| Crystal | Symmetry | System | Method | Remark | Result |
|---|---|---|---|---|---|
| InGaZnO4 in a low-density amorphous state at 5.53 g/cm³ | - | H atom (neighbours Zn at 1.80 Å (which has 3 O), In at 1.87 Å (4 O); nearest O at 2.79 and 2.91 Å) at an O vacancy holding one H (charge 0; as H on metal; the missing O was bonded to 2 In and 1 Zn; nearest metals Zn at 1.9 Å, In at 2.2 Å, In at 2.2 Å, In at 3.2 Å and Zn at 3.2 Å) | LAK on r2SCAN geometries | not checked against measurements; a learned potential made the glass; it may ionize in a larger cell; this form is never the stable one in HSE06 | isotropic hyperfine constant A_iso of ¹H 39.1 MHz; ¹H A-tensor principal value (smallest by absolute value) 34.7 MHz; middle eigenvalue of the ¹H hyperfine matrix (ordered by magnitude) 35.3 MHz; ¹H hyperfine interaction along the principal axis of strongest coupling 47.2 MHz |
| nonpolar o-phase (Pbcn) Hf0.5Zr0.5O2 (111) film with 5 layers of metal ions and vacuum on both sides | - | bare slab biaxially strained by +3%, Hf and Zr on alternating cation planes, indices based on a 4.9 × 5.7 × 5.2 Å unit cell | LDA on r2SCAN+rVV10 geometries | not checked against measurements | ΔE_bulk of the parent crystal at the same strain vs. the strain-free m-phase (P21/c) 285.0 meV per cation |
| Pca2_1 HfO2 (011) slab in vacuum (8 cation layers) | - | polar c axis, 3 O adsorbed as peroxide per 37 Å² cell on each surface | r2SCAN+rVV10 | not checked against measurements; includes the effect of the field from its faces' net charge | surface excess energy per unit area relative to the parent crystal and gaseous O2 at 0 K, averaged over both sides 2.642 J/m2; total energy referenced to the bulk monoclinic (P21/c) crystal and isolated O2 molecules at T = 0 K 810.3 meV per cation |
| wurtzite ZnO | - | point defect Al_Zn, charge state +1, free-carrier scattering neglected, defect concentration 1 × 10²⁰ cm⁻³, directionally averaged | HSE06 (partly with r2SCAN force constants) + T-matrix and Boltzmann transport | the same calculation in r2SCAN missed its lab check on dopants that give free carriers; the defect's scattering is probably a little low | κL reduction at 300 K 16 %; additional thermal resistivity at 300 K 3.5 m K/kW |
| OH-terminated amorphous Al2O3 (7.2 OH nm⁻²) | - | bis(tert-butylimido)bis(dimethylamido)molybdenum adsorbed on a full inhibitor layer of aniline (bound by aniline + OH* → C6H6N* + H2O; 4.5 per nm²), 1.11 nm² supercell, gas pressure 10 Pa | transition-state theory on optB88-vdW//r2SCAN+rVV10 | not checked against measurements; crowded by its periodic images; one patch of a glass that a learned potential made; the slab has a lower form; with estimated vibrations | log10 of the equilibrium fractional coverage by the intact molecule at 250 °C, ignoring reactions -6.0 |
| a free-standing (111) film of 2 cation layers cut from polar orthorhombic (Pca21) ZrO2 | - | polar axis c, with 1 × (OH⁻ added on the positive face and H⁺ added on the negative face) per 46 Å² cell | r2SCAN+rVV10 | not checked against measurements | percent change in the distance between cation planes 1 and 2 with respect to the bulk (counting from the positively polarized surface) 0.2 % |
| bare W(110) | - | reaction HfCp(NMe2)3 → C11H22HfN3* + H* (by C-H scission; HfCp(NMe2)3 = (cyclopentadienyl)tris(dimethylamido)hafnium) at a full inhibitor layer of 1-hexyne (bound by BuCCH → C6H9* + ½ H2; 5.4 per nm²), less one molecule per cell,, 1.48 nm² cell, gas at 10 Pa | transition-state theory on optB88-vdW//r2SCAN+rVV10 | not checked against measurements; a product has no bond to the surface, and might desorb; an unconfirmed saddle; with estimated vibrations | log10(k_rev/s⁻¹) at 250 °C -3.9 |
| bare ruthenium(0001) | - | reaction Si(OH)(OtBu)3 → Si(OH)(OtBu)2* + OtBu* (Si(OH)(OtBu)3 = tris(tert-butoxy)(hydroxy)silane), simulation cell cross-section 1.01 nm² | r2SCAN+rVV10 | crowded by its periodic images | Si–O separation at the saddle point for the bond that breaks 2.06 angstrom; lower bound on the imaginary frequency of the transition state 80 cm^-1 |
| a-SiO2 (normal density, bond-switching model) | - | one CH4 molecule, most stable site in a single supercell, center 3.34 Å from the nearest unperturbed host atom, shortest guest–host distance d(H–O) = 2.93 Å | PBE0-D3(BJ) on r2SCAN+rVV10 geometries | not checked against measurements; the glass is a bond-switching model | dissolution energy (referenced to the free gas, negative if favorable) -0.34 eV |
| Si2N2O | Cmc21 | Fe on Si's site, charge +1, spin 3/2, about C1 symmetry, nucleus: Si with 1 O at 1.61 Å and 3 N at 1.71 to 1.75 Å, 3.04 Å from the atom with the most spin | DFT-HSE06 | the ground state is unsure; the isotropic part lacks core polarization | eigenvalue of A(²⁹Si) closest to zero -6.82 MHz; intermediate-magnitude principal value of the ²⁹Si hyperfine tensor -7.26 MHz; ²⁹Si principal hyperfine coupling constant of largest magnitude -9.77 MHz |
| gaseous GaMe(OMe)⁺ | - | singlet, cation of: methoxo(methyl)gallium | ωB97X-D3(BJ) | - | Hirshfeld charge on Ga 0.93 e; Hirshfeld charge of the methyl ligand 0.12 e; Hirshfeld partial charge on the methoxido ligand -0.05 e |
| clean Si(001) 2×1 | - | reaction GeH3CH3(g) → GeH2CH3* + H* (dissociative adsorption) at neighbouring atoms of two dimers in one row (bare Si and bare Si), periodic surface cell, 2.36 nm² | r2SCAN+rVV10 | other bonds change too; the product isn't quite the equation's | ΔZPE of reaction (separated reactants → product) 0.02 eV |
| reaction 11/3 TiSi2(s) + Ti(CH3)2Cp2(g) → 22/3 SiC(s) + 14/3 TiC(s) + 8 H2(g) | - | - | rev-vdW-DF2 | this method missed its lab check, putting depositions too far uphill | reaction energy (electronic) -6.19 eV; Gibbs free energy of reaction at 200 °C and 1 bar partial pressure of each gas -11.10 eV; Gibbs free energy of reaction at 300 °C and 1 bar partial pressure of each gas -11.76 eV; Gibbs free energy of reaction at 400 °C and 1 bar partial pressure of each gas -12.43 eV |
| (0001)-oriented wurtzite AlN between short-circuited oxygen-terminated IrO2(101) electrodes | - | 8 cation planes thick, rutile IrO2 strained to fit the film, single domain, polarized from bottom to top, with one N moved from the film's outermost layer into the electrode at the bottom interface, one per 50 Å², neutral cell | RPBE on r2SCAN+rVV10 geometries | not checked against measurements; an electrode reconstructed; the vacancy moved or changed its form; the defect is spread over several sites | energy to transfer that N atom into the electrode -0.87 eV |
| NbSi2 | P6222, #180 | randomly distributed substitutional Si on Nb sites, defect-to-lattice-site ratio 3.2:100, corresponding to 10% of the niobium positions | DFT-PBEsol | many defects may have changed form on relaxing | minimum Nb–Nb nearest-neighbor distance 3.18 angstrom; minimum interatomic distance r_min for Nb-Si pairs 2.54 angstrom; minimum Si–Si nearest-neighbor distance 2.39 angstrom |
| amorphous In-Ga oxide (In:Ga = 1:1) | - | O atom (neighbours Ga at 1.90 Å (which has 4 O), Ga at 1.96 Å (4 O), In at 2.27 Å (5 O), In at 2.32 Å (5 O); 2.5 Å from the defect) at an O vacancy (charge +2; the missing O was bonded to 1 In and 2 Ga; nearest metals In at 2.1 Å, Ga at 2.2 Å, Ga at 2.3 Å, Ga at 2.7 Å and Ga at 3.2 Å), 1 eV broadening, energy scale calibrated to ZnO's measured peak | r2SCAN with half a core hole | such values missed their lab check; a learned potential made the glass; includes a lasting rearrangement of the glass | photon energy at which the O K-edge absorption cross section first reaches 0.25 Mb 532.36 eV; E_centroid (O K-edge XAS, 528–548 eV) 538.77 eV; O K-edge XAS peak position (1st of 3 peaks) 535.7 eV; position of the 2nd of 3 oxygen K-edge absorption peaks 537.1 eV; O K-edge absorption peak energy (3rd of 3 peaks) 538.9 eV |
| Ti adatom on free-standing O-doped 1H-WS2 monolayer (one upper-face S replaced by O) | - | - | rev-vdW-DF2 on r2SCAN+rVV10 geometries | the same calculation in r2SCAN+rVV10 missed its lab check | binding energy at the most stable site, relative to the free atom (positive = bound) 3.12 eV; transition-state energy for penetration relative to the free atom 0.17 eV; ΔE at the most stable site, relative to an adatom on the defect-free sheet -0.95 eV; relative energy of the pass-through transition state (zero: adatom on pristine sheet) 2.34 eV |
| NF3 on H-terminated 4H-SiC(0001), all top-layer Si dangling bonds capped by H | - | non-dissociative adsorption, θ = 1.02 nm⁻² | r2SCAN+rVV10 | - | Bader charge on the adsorbate (net, positive for electron loss) -0.02 e; vacuum level shift upon adsorption -0.09 eV |
| bixbyite In2O3 | Ia-3 | Y on In's site, charge +1, spin 1/2, on the In site with 6 O at a mean 2.19 Å, about C2 symmetry, nucleus: In with 6 O at 2.12 to 2.26 Å, 2.26 Å from the atom with the most spin, mean of 2 alike | PBEsol on HSE06 geometries | - | CQ(¹¹⁵In) 151 MHz; spin-up minus spin-down electron count in the atom's Voronoi cell -0.003 electrons |
| Si0.5Ge0.5(100)(2×1) at 1 ML H coverage (one H on each dimer atom) | - | reaction Si-H* + Si2H6 → Si-SiH2(SiH3)* + H2, 1.22 nm² supercell, gas pressure 10 Pa | transition-state theory on r2SCAN+rVV10 | this method missed its lab check on sticking probabilities; one random arrangement of the alloy; other bonds change too; with estimated vibrations | log10 of the pre-exponential factor for the reaction from the adsorbed state in s⁻¹ at 250 °C 12.4; common logarithm of the forward reaction rate coefficient (per second, from the adsorbed state) at 250 °C -8.9 |
| gas-phase reaction Ti(CH2tBu)(NMe2)3 → Ti(NMe2)3 + CH2tBu | - | - | a collision-limit estimate on ωB97M(2)//PBE0-D3(BJ) | not checked against measurements | log10 of the upper-bound first-order rate constant (s⁻¹) in the high-pressure limit at 200 °C -8.9; log10 of the upper-bound first-order rate constant (s⁻¹) in the high-pressure limit at 300 °C -3.7; log10 of the upper-bound first-order rate constant (s⁻¹) in the high-pressure limit at 400 °C -0.1 |
| amorphous In-Ga-Zn oxide (In:Ga:Zn = 1:2:1) | - | Ga atom (bonded to 4 O at 1.83 to 1.87 Å), defect-free, quenched sample 2 | r2SCAN with semicore states | such values missed their lab check; a learned potential made the glass | ⁷¹Ga quadrupole coupling constant (C_Q) -16.1 MHz |
| amorphous In-Ga-Zn oxide (In:Ga:Zn = 1:1:2) | - | O atom (bonded to 1 In, 1 Ga and 1 Zn; 3.04 Å from the defect) at an O vacancy holding one H (charge -1; as H on metal; the missing O was bonded to 1 In and 2 Zn; nearest metals Zn at 1.9 Å, Zn at 2.3 Å, Zn at 2.9 Å, In at 2.9 Å and Zn at 3.3 Å) | DFT-r2SCAN | not checked against measurements; a learned potential made the glass; it may ionize in a larger cell; metals trap two of the electrons, and in HSE06 such forms are almost never as stable as charge +1; includes a lasting rearrangement of the glass; without the cell's charged background, about 0.2 eV higher per unit of positive charge; with the core hole its sign may differ | initial-state oxygen 1s core-electron binding energy minus its mean value in the film without defects -0.23 eV; O 1s binding energy shift without final-state effects, relative to the same atom in the absence of the defect -0.03 eV |
| interstitial La in OSG (SiCOH) (a quarter of bridging linkages CH2) | - | q = +3, EF = Eg/2 above the VBM, average of the lowest-energy sites of all cells | PBEsol on r2SCAN geometries | not checked against measurements; the glass is a bond-switching model | formation energy in the La-rich limit (bulk La reference) 2.09 eV; incorporation energy relative to an isolated La atom -2.65 eV |